DFT results

Formula	Symmetry	System	Theory	Remark	Result
1T-hafnium ditelluride	-	Hf-site Ca (Ca_Hf), site fraction 1/9	rVV10	-	energy of substitution -0.26 eV
NaSO4	P-1	(001) surface, 17.3 Å film	SOGGA	-	ionization energy 6.99 eV
orthorhombic In₆Ga₂As₄SbP₃	Fmm2	-	MACE-MPA-0 (machine-learned potential)	-	V/N 27.7 Å³/atom
(0001) rhombohedral PdAu₂Zn₂ surface	R-3m	slab thickness = 9.5 Å	r2SCAN+SOC	doubtful	N(E) within ~0.2 eV of EF 0.239 states/eV per atom
orthorhombic Sr₂IrPt₃Ga₄	C222	Ga-site Sn (Sn_Ga) (site 3 of 3), site fraction 1/12	PBEsol	-	energy of substitution 0.42 eV
(100) tetragonal SmMnSi surface	P4/nmm	slab thickness = 5.9 Å	PBEsol	-	N(E) within ~0.2 eV of EF 3.606 states/eV per atom; spin polarization near the Fermi level 79.78 %; maximum spin magnetic moment on a single atom 5.691 μ_B
(110) orthorhombic K₂LiGaAs₂ surface	Cmce	slab thickness = 9.6 Å	r2SCAN+rVV10+SOC	-	electron affinity χ 2.13 eV
monoclinic Mo₂S₂SeTe	Pm	2D form, 1-layer-thick film	r2SCAN+D3(BJ)	doubtful	ionization energy 5.26 eV
rhombohedral MgSc₄ZnO₈	R3m	Zn-site In (In_Zn), site fraction 1/4	GAM	-	net spin magnetic moment per cell 0.998 μ_B; maximum spin magnetic moment on a single atom 0.325 μ_B
BaAuSn	-	film, in (11-20) orientation,, approx. thickness 12 Å, Pb instead of the outermost Sn	HSE06	-	calculated energy gap 0.00 eV
triclinic AgSeO₃	P-1	2D form, 1-layer-thick film	rev-vdW-DF2	-	average nearest-neighbour interatomic distance 1.826 angstrom; height difference Δz between the highest and lowest atoms 5.855 angstrom; lattice constant a 3.741 angstrom; cell parameter along the b axis 5.634 angstrom
Ra2PbTeO6	Fm-3m	(110) surface, 9.2 Å film	HSE06	-	average nearest-neighbour interatomic distance 2.142 angstrom; z_max − z_min of the slab's atomic positions 8.460 angstrom; min. internuclear distance 1.878 angstrom